Task: estimate the r2SCAN result for orthorhombic Bi2OF4 (space group Cmcm, orthorhombic).
Answer: formation energy -2.27 eV per atom

Q: What does HSE06 give for Zn(SH)2 (space group Fdd2)?
A: The formation energy is -0.49 eV per atom.

Task: estimate the r2SCAN+D4 result for rhombohedral V6MoSe11S3 (space group R3, rhombohedral).
Answer: formation energy -0.87 eV per atom

Task: estimate the r2SCAN result for tetragonal Ba2HfSe4 (space group P42/ncm, tetragonal).
Answer: formation energy -2.04 eV per atom